Simulation summary

HSE06 run on NaAg2Cl5 [Cmcm] finished: calculated band gap = 1.3 eV
r²SCAN+U run on SrNiF4 [#14] finished: calculated band gap = 5.2 eV